DFT results

- tetragonal Ru4Co4Cu8Al15Cd (I4mm, tetragonal): PBEsol N(E) within ~0.4 eV of EF 0.352 states/eV per atom, spin polarization near EF 0.16 %, maximum spin magnetic moment on a single atom 0.048 μ_B
- tetragonal Cr2Pd9Sb (P4/mmm, tetragonal), neutral missing Pd atom (V_Pd) (site 4 of 4), 24 atoms/cell: HLE17 N(E) within ~0.4 eV of EF 0.875 states/eV per atom, spin polarization near EF 42.84 %, total spin magnetic moment of the cell 17.4 μ_B, maximum spin magnetic moment on a single atom 4.127 μ_B